With DFT (r2SCAN), we obtain for YIr4B4 (#86) an energy of formation of -0.62 eV per atom.

Calculations on ZrBeB (#194) with DFT (r2SCAN) yield an energy of formation of -0.63 eV per atom.